Calculated properties

Within DFT (PBE), Ca4Bi2As [I4/mcm] is found to have a ΔH_f of -0.87 eV atom⁻¹.

Within DFT (PBE), intermetallic Mg2Au3Ga [P-3m1, trigonal] is found to have a ΔH_f of -0.46 eV atom⁻¹.

Within r2SCAN+U, the potassium cerium titanium oxide KCeTiO4 [P4/nmm, tetragonal] is found to have a ΔH_f of -3.28 eV atom⁻¹.

SrFe2Si2 [I4/mmm] was studied in DFT (r2SCAN), where its ΔH_f equals -0.25 eV atom⁻¹.

lithium nickel phosphate (LiNiPO4) [Pc, monoclinic] was studied in r2SCAN+U, where its ΔH_f equals -2.17 eV atom⁻¹.

Within optB86b-vdW, 1T-RhTe2 [P-3m1] is found to have a ΔH_f of -0.37 eV atom⁻¹.

Within r2SCAN+rVV10, Ar2K3F3 [I4/mmm] is found to have a ΔH_f of -2.20 eV atom⁻¹.

Within DFT (r2SCAN), NaCaN [F-43m] is found to have a ΔH_f of -0.45 eV atom⁻¹.

Within DFT (PBE), the barium beryllium arsenide BaBeAs2 [Imm2, orthorhombic] is found to have a ΔH_f of -0.68 eV atom⁻¹.

Sr2BN2(N3) [R-3m, rhombohedral] was studied in r2SCAN+rVV10, where its ΔH_f equals -0.84 eV atom⁻¹.

Within hybrid DFT (HSE06), lithium zinc germanate (Li2ZnGeO4) [Pc, monoclinic] is found to have a ΔH_f of -1.95 eV atom⁻¹.

Ge2SeI2 [R-3m, rhombohedral] was studied in r2SCAN+rVV10, where its ΔH_f equals -0.24 eV atom⁻¹.